orthorhombic Ba2TiS4 in Pnma by r2SCAN+rVV10 → average Bader volume of Ba 27.1 Å^3, average Bader volume of Ti 9.8 Å^3, average Bader volume of S 31.7 Å^3